Computed values

1. hafnium(IV) telluride (HfTe<sub>2</sub>), isolated sheet, two layers, turned 180°, Te over Hf: SCAN density of states within about 0.2 eV of the Fermi level 0.244 states/eV per atom
2. HfN<sub>6</sub>Nb<sub>2</sub>TaZr<sub>2</sub> (No. 156), 1 + 1 superlattice: PET-OMat-S (machine-learned potential) bulk modulus 266 GPa